Computed values

[PBE] HfSTe, neutral S vacancy in a sheet, 36-atom cell, from the pure elements: formation energy = 3.90 eV
[PBEsol] ordered Hf0.75Zr0.25O2 (Pmm2, no. 25), neutral V_O center (site 3 of 6), 24-atom cell, μ_i = μ_i(pure element) (remark: doubtful): formation energy = 6.26 eV
[PBE+D3(BJ)] ordered InSe0.5S0.5 (P-3m1, no. 164), neutral S_Se center, -1.5% biaxial (0001) strain, 32-atom supercell, elemental reference states: formation energy = -0.27 eV
[r2SCAN] ordered Hg0.4Zn0.6S (Cm, no. 8), neutral V_S center (site 3 of 5), 30-atom cell, μ_i = μ_i(pure element): formation energy = 4.13 eV